Calculations on V5Cr4 (I4/mmm) with HSE06 hybrid DFT (remark: doubtful: it includes the strain energy of another functional's geometry) yield a formation energy of 0.36 eV/atom.